First-principles data

crystal  space group  system  method  remark  result
CdAg<sub>2</sub>SiSe<sub>3</sub>Te  #8  -  WC  doubtful: it includes the strain energy of another functional's geometry  formation energy -0.24 eV/atom
TiFe2In  P4/mmm  spins parallel  TM  -  density of states within about 0.4 eV of the Fermi level 0.931 states/eV per atom; spin polarisation near the Fermi level -53.68 %; largest spin moment on one atom 0.504 μB
RbCN  R3m  on the lattice of KCN  BEEF-vdW  -  mean electron effective mass 0.89 m_e
AgBSe<sub>2</sub>  #15  -  PBEsol  without LO-TO splitting  highest zone-center phonon frequency 695 cm-1
ZnCo<sub>3</sub>Y<sub>4</sub>  #25  +1% (010) biaxial strain  PBEsol  -  volume 20.3 Å³/atom
BeGeN<sub>2</sub>  #122  -  r2SCAN  -  hole mass (harmonic mean over directions) 0.524 m_e; shear modulus (Hill average) 153.4 GPa; Young's modulus (Hill average) 369.2 GPa; elastic constant C11 333.4 GPa; elastic constant C12 140.2 GPa
Pd<sub>5</sub>Cu<sub>2</sub>  #12  lattice fixed to that of Pt<sub>2</sub>Pd<sub>5</sub>  PBEsol  -  density of states within about 0.2 eV of the Fermi level 1.336 states/eV per atom
CuCo<sub>3</sub>W<sub>2</sub>  #166  -  PET-OMat-S (machine-learned potential)  without LO-TO splitting  highest zone-center phonon frequency 418 cm-1
Mg6S5Se  R3m  -  PBEsol  -  mean electron effective mass 0.24 m_e
ordered Mg<sub>0.25</sub>Hg<sub>0.25</sub>Zn<sub>0.5</sub>Te<sub>0.5</sub>Se<sub>0.5</sub>  #1  -  r2SCAN  -  formation energy -0.70 eV/atom
Sr4MgZn3  Cmmm  -  PET-OMAD-S (machine-learned potential)  -  energy relative to the P4/mmm order -10.11 meV/atom
CdPt<sub>2</sub>Cr  #123  uniaxial strain ∥ [110]: +2.4%  r2SCAN  -  lattice constant a 2.875 Å; lattice constant c 7.654 Å; density 14.56 g/cm³; mean distance to the nearest neighbour 2.715 Å; shortest distance from Pt to its first shell of neighbours 2.662 Å; longest distance from Pt to its first shell of neighbours 2.925 Å
SnGe<sub>2</sub>O<sub>6</sub>  #162  -  r2SCAN  doubtful: two programs disagree under PBEsol  hole mass (harmonic mean over directions) 2.496 m_e
ordered MgSn<sub>0.5</sub>Si<sub>0.5</sub>N<sub>2</sub>  #40  -  PET-OMat-S (machine-learned potential)  -  shear modulus (Hill average) 75.80 GPa; Young's modulus (Hill average) 191.8 GPa; highest zone-centre vibration of the computed cell 873.2 cm⁻¹; energy relative to the I-42m order 33.39 meV/atom; Poisson's ratio (Hill average) 0.265; longitudinal speed of sound in a polycrystal 7.550 km/s
Au<sub>3</sub>Pd<sub>4</sub>V  #69  -  MS1  -  net magnetic moment 0.00 μB/atom
ordered In<sub>0.25</sub>Ga<sub>0.75</sub>P<sub>0.75</sub>Sb<sub>0.25</sub>  #156  -  BEEF-vdW  -  volume 24.7 Å³/atom
Bi<sub>2</sub>Sc<sub>2</sub>Sb<sub>2</sub>Te<sub>9</sub>  #8  under 4 GPa pressure  LDA  -  theoretical smallest direct gap 0.594 eV
PtBa<sub>4</sub>  #221  +0.75% (001) biaxial strain  r2SCAN  -  volume 52.4 Å³/atom
CoNi4Ru2Al4  P3m1  +2.25% shear strain between [11-20] and [1-100]  PBEsol  -  density of states within about 0.4 eV of the Fermi level 0.949 states/eV per atom; spin polarisation near the Fermi level -8.50 %; largest spin moment on one atom 0.288 μB; energy relative to the unstrained cell 1.312 meV/atom; shear stress 1.478 GPa
ordered PbS<sub>0.4</sub>Se<sub>0.2</sub>Te<sub>0.4</sub>  #107  -  PBEsol  doubtful  onset of strong absorption (10 per μm) 1.058 eV
Al<sub>2</sub>Cu<sub>3</sub>Co<sub>3</sub>  #38  +0.75% (001) biaxial strain  PBEsol  -  theoretical band gap 0.00 eV
CuCoIrW  #216  -  HSE06  doubtful  net magnetic moment 0.27 μB/atom
Pb3Cu2Zn2P4  P-3m1  -  OFR2  doubtful: it includes the strain energy of another functional's geometry  formation energy -0.10 eV/atom
YLiI<sub>4</sub>  #12  -  rev-vdW-DF2  -  formation energy -1.63 eV/atom